DFT results

bare Cu(100), ordered monolayer of the carboxylic acid C12H24O2 (R-COOH → RCOO* + ½ H2, R = undecyl), 5.26 molecules per nm², 2 per cell / optB88-vdW on rev-vdW-DF2 geometries (remark: this kind of calculation missed its lab check; such changes were mostly too negative; noisy by about 0.05 eV) / ΔΦ: -0.86 eV